[DFT-r2SCAN] Rh2Si (space group Pnma), (013) surface: E_vac − EF = 4.84 eV
[DFT-r2SCAN] La₃Tm (space group P6₃/mmc) (remark: 4f moments left out; the magnetic order is undecided): site magnetic moment (max.) = 0.11 μB, volume magnetization μ0M = 0.05 T, magnitude of the spin polarization at the Fermi level = 0.00 %, E(lowest non-FM order) − E(FM) = 2 meV per magnetic atom